Ba3Al10TiO20 (space group C2/m) (300 K) was studied in r²SCAN, where its frequency below which heat is carried in 100 nm grains (50%) equals 91 cm-1 and its frequency below which heat is carried in 100 nm grains (90%) equals 387 cm-1.
Ca5Al2Sb6 (space group Pbam) was studied in HSE06 with spin–orbit coupling, where its undoped conductivity over relaxation time (a, 300 K) equals 1.4e-05 ×10¹⁸ per Ω m s, its undoped conductivity over relaxation time (a, 600 K) equals 0.0069 ×10¹⁸ per Ω m s, its undoped conductivity over relaxation time (a, 900 K) equals 0.068 ×10¹⁸ per Ω m s, its undoped conductivity over relaxation time (b, 300 K) equals 7.6e-05 ×10¹⁸ per Ω m s, its undoped conductivity over relaxation time (b, 600 K) equals 0.038 ×10¹⁸ per Ω m s and its undoped conductivity over relaxation time (b, 900 K) equals 0.33 ×10¹⁸ per Ω m s.
Electrons in ZnScRhO4 (space group Imma) was studied in r2SCAN with spin–orbit coupling, where its Seebeck coefficient at 600 K (doping 1e+18 per cm³) equals -529 μV/K, its Seebeck coefficient at 600 K (doping 1e+19 per cm³) equals -334 μV/K, its Seebeck coefficient at 600 K (doping 1e+20 per cm³) equals -161 μV/K and its Seebeck coefficient at 600 K (doping 1e+21 per cm³) equals -98 μV/K.
YRhGa (space group Pnma) was studied in r²SCAN, where its plasma energy (a) equals 3.7 eV, its plasma energy (b) equals 4.9 eV and its plasma energy (c) equals 1.9 eV.
Within r²SCAN, half-Heusler MgPtSb (space group F-43m) is found to have a resistivity rise at 300 K of 0.35 % per K, a resistivity at 77 K of 2.2 μΩ cm, a resistivity of 8nm wire along best of three axes at 300 K of 23 μΩ cm, a current weighted mean free path at 300 K of 10 nm, a Drude lifetime at 300 K of 11 fs and an electronic thermal conductivity by Wiedemann Franz at 300 K of 63 W/(m K).
Conduction electrons in ZnIn2Te2S2 (space group P1) was studied in HSE06 with spin–orbit coupling, where its highest power factor over relaxation time (with a coefficient of at least 100 microvolt per K, 300 K) equals 1.6 ×10¹⁰ W/(m K² s) and its highest power factor over relaxation time (with a coefficient of at least 100 microvolt per K, 600 K) equals 4.8 ×10¹⁰ W/(m K² s).
Within HSE06 with spin–orbit coupling, MgTa2N4 (space group Cmcm) is found to have a undoped conductivity over relaxation time (600 K) of 1.3e-05 ×10¹⁸ per Ω m s and a undoped conductivity over relaxation time (900 K) of 0.0017 ×10¹⁸ per Ω m s.
Within r²SCAN, RbCuF3 (space group I4/mcm) is found to have a mean on site force constant (Rb) of 52 N/m, a mean on site force constant (Cu) of 236 N/m and a mean on site force constant (F) of 92 N/m.
Within r²SCAN, ZrSi2O6 (space group C2/c) (600 K) is found to have a cubic forces at classical thermal displacements percent of harmonic of 18, a four phonon percent of heat carrying phonons scattering of 21 and a tunnelling percent of conductivity of 13.
Within HSE06 with spin–orbit coupling, conduction electrons in wurtz-stannite Ag2CdGeS4 is found to have a Seebeck coefficient at 600 K (doping 1e+18 per cm³) of -373 μV/K, a Seebeck coefficient at 600 K (doping 1e+19 per cm³) of -187 μV/K and a Seebeck coefficient at 600 K (doping 1e+20 per cm³) of -60 μV/K.
Within r2SCAN+rVV10, AgPSe3 (space group C2/m) is found to have a mean phonon frequency (Ag) of 63 cm-1, a mean phonon frequency (P) of 352 cm-1 and a mean phonon frequency (Se) of 133 cm-1.
ZnAuF6 (space group P21/c) was studied in r²SCAN, where its isochoric specific heat at 298 K equals 0.452 J/(g K).
Within HSE06 with spin–orbit coupling, electrons in Ba3Mg2Sb4 (space group C2/m) is found to have a Seebeck coefficient at 300 K (doping 1e+18 per cm³) of -20 μV/K, a Seebeck coefficient at 300 K (doping 1e+19 per cm³) of -37 μV/K and a Seebeck coefficient at 300 K (doping 1e+20 per cm³) of -81 μV/K.
Within HSE06 with spin–orbit coupling, p-type carriers in Ca4Bi2Te (space group I-42d) is found to have a highest power factor over relaxation time (300 K) of 2.9 ×10¹⁰ W/(m K² s), a highest power factor over relaxation time (600 K) of 9.1 ×10¹⁰ W/(m K² s) and a highest power factor over relaxation time (900 K) of 16 ×10¹⁰ W/(m K² s).
MnRh2Te2Se2 (space group C2/m) (300 K) was studied in r²SCAN (remark: metallic, and in good metals electrons carry most of the heat; the lattice part leaves out scattering by electrons, so may be too high), where its lattice thermal conductivity equals 3.2 W/(m K), its isotopically pure lattice thermal conductivity equals 3.2 W/(m K), its lattice thermal conductivity in 100 nm grains equals 2.5 W/(m K), its lattice thermal diffusivity equals 1.8 mm²/s, its isochoric heat capacity equals 1.83 MJ/(m³ K) and its heat capacity weighted anharmonic linewidth percent of frequency equals 1.8.
monoclinic Bi4Ti3O12 was studied in r²SCAN, where its formation energy equals -2.3 eV/atom.